First-principles data

Within r2SCAN+U, triclinic Li3Mn2Sb3O12 in P1 is found to have a calculated density of 5.16 g/cm³ and a signed distance to the hull of all other phases (positive above) of 26 meV atom⁻¹.

Mn3GeC in I4/mcm was studied in r2SCAN, where its calculated density equals 7.12 g/cm³, its signed distance to the hull of all other phases (positive above) equals 24 meV atom⁻¹, its cohesive energy equals 4.35 eV atom⁻¹ and its density of states at the Fermi energy equals 0.31 per eV per atom.

Within rev-vdW-DF2, As2Te3 in Cc is found to have a calculated density of 5.95 g/cm³, a signed distance to the hull of all other phases (positive above) of 63 meV atom⁻¹ and a density of states at the Fermi energy of 0.02 per eV per atom. As measured, As2Te3 (monoclinic, C2/m) has a density of 6.25 g/cm³.

PtCuBe2 in P4/mmm was studied in r2SCAN, where its calculated density equals 10.89 g/cm³, its cohesive energy equals 4.72 eV atom⁻¹ and its density of states at the Fermi energy equals 0.232 per eV per atom.